Calculated properties

* Pca2₁ HfO2 with La on 6.25% and W on 3.12% of the cation sites, zero external stress, random alloy modelled by one Hf29La2WO64 SQS: r2SCAN+rVV10 mean net Bader charge of La 2.15 e, mean net Bader charge of Hf 2.73 e, mean net Bader charge of W 3.13 e, mean net Bader charge of O -1.35 e
* initially bare Pd(110), after adsorbing 1.2 Cl per nm², reaction HCl(g) → Cl(surface) + 1/2 H2(g), 0.86 nm² cell: rev-vdW-DF2//r2SCAN+rVV10 (remark: r2SCAN+rVV10 missed its lab check; its electronic state is in doubt; r2SCAN+rVV10's magnetism here may be an artefact) coverage-averaged reaction energy, 0 → this coverage -1.10 eV
* methylated amorphous SiO2 with 2.8 × 10¹⁴ Si-CH3/cm² and 1.4 × 10¹⁴ OH/cm² (SiOCH model), reaction toluidine → C7H8N* + H* (by N-H scission, opening one of the surface's Si-O bonds; toluidine = p-toluidine), 1.45 nm² supercell: optB88-vdW//r2SCAN+rVV10 (remark: not checked against measurements; one patch of a glass that a learned potential made; the slab may have a lower form) reaction energy to the adsorbed products, relative to the separated reactants 0.20 eV
* rhombohedral indium gallium zinc oxide (space group No. 160), Er dopant on an In site, ordered supercell, charge state 0, isotropic average: r2SCAN + T-matrix and Boltzmann transport (remark: this method missed its lab check; the real, disordered material conducts heat much less well) defect concentration nd that lowers κL by 10% at room temperature 9.2e+19 cm⁻³
* gas-phase dissociation AlMe2F → AlMe2 + F: PBE0-D3(BJ)//ωB97X-D3(BJ) (remark: not checked against measurements) BDE at 0 K 6.66 eV
* clean Ru(0001), reaction C4H10O3P* + H2O → BuPO3H2 + OH* at a full inhibitor layer of butylphosphonic acid (bound by BuPO3H2 → PC4H10O3* + ½ H2; 5.7 per nm²), in-plane cell area 1.57 nm², pressure of the gas 10 Pa: transition-state theory on optB88-vdW//r2SCAN+rVV10 (remark: r2SCAN+rVV10 missed its lab check on layers' densities and losses; a higher saddle may lie on the way; a lower path may exist) decadic logarithm of the reaction probability per incident molecule at 250 °C -16.1
* the reaction HCHO* → HCO* + H* on Ir(111): non-spin-polarized r2SCAN+rVV10//rev-vdW-DF2 (remark: the same calculation in rev-vdW-DF2 missed its lab check; these minima needn't be the lowest) forward barrier height from the neighboring reactant-side minimum to the saddle point 0.080 eV, Ea,rev from the local minimum directly following the TS 0.660 eV
* gas-phase dissociative electron attachment e⁻ + SiF2(OiPr) → SiF2 + OiPr⁻: ωB97M-V//ωB97X-D3(BJ) (remark: not checked against measurements) thermochemical threshold Eth(0 K) 0.98 eV